Crystal  Symmetry  Functional  Largest sphere-integrated Fe moment magnitude [Bohr magnetons]  Largest sphere-integrated Br moment magnitude [Bohr magnetons]
monoclinic MgFe2Br8  C2/m, No. 12  HSE06  3.90  0.18